{"formula": "Sc₃S₄", "sg": "I4/mmm", "xc": "DFT (r2SCAN)", "density [g/cm³]": 3.17, "energy above competing phases [meV/atom]": 49, "cohesive energy [eV/atom]": 5.57, "states at Fermi level [per eV per atom]": 0.26}
{"formula": "Cd3Si6As8", "sg": "P4332", "xc": "r2SCAN+rVV10", "energy of formation [eV/atom]": -0.1}
{"formula": "WAlO₄", "sg": "Pmn2₁", "xc": "r2SCAN+U", "calculated least direct gap [eV]": 1.60}
{"formula": "Ba3Al6Si2O16", "sg": "P1", "case": "(01-1) surface", "xc": "DFT (r2SCAN)", "surface energy [J/m2]": 1.2}
{"formula": "Al₄Ag₆SrGe₂O₁₂", "sg": "Cm", "xc": "DFT (r2SCAN)", "density [g/cm³]": 6.18, "energy above competing phases [meV/atom]": 92, "cohesive energy [eV/atom]": 5.01, "states at Fermi level [per eV per atom]": 0.05}
{"formula": "GaRb₇P₈O₂₄", "sg": "P1", "xc": "r2SCAN+rVV10", "shear modulus [GPa]": 12, "Young's modulus [GPa]": 32}
{"formula": "Cu₄Mg₄LiGe₄", "sg": "P4̄3m", "xc": "r2SCAN+rVV10, from the optical spectrum", "plasma energy of the free electrons [eV]": 5.91}
{"formula": "PdNiHf₂Ge₂", "sg": "P4̄m2", "xc": "DFT (r2SCAN)", "volume [Å³/atom]": 18}